[DD-PBE0 on HSE06 geometries] monoclinic HfO2, Ti substituting for Hf neighboring S substituting for O (TiHf–SO), q = -1, S = 1/2, 3-fold coordinated O site with a mean Hf–O distance of 2.08 Å, approximate C1 symmetry: net spin on all the Hf atoms = 0.02 electrons, net spin on all the O atoms = 0.08 electrons, net spin on all the S atoms = 0.01 electrons, net spin on all the Ti atoms = 0.89 electrons